Calculated properties

crystal & space group & system & method & remark & result \\
\hline
rhombohedral ordered Sn0.125Ge0.875Te & R3m, No. 160 & - & r2SCAN+rVV10 & - & volume per atom 27.9 A^3/atom \\
cubic ZnTe & - & Al(Zn)-Va(Te) complex & HSE06 hybrid DFT & the host may rearrange around Al_Zn–v_Te(-1); Al_Zn–v_Te can rearrange into a lower defect; v_Te can rearrange into a lower defect & pairing energy (Fermi level at the conduction band minimum, positive = bound) 1.86 eV \\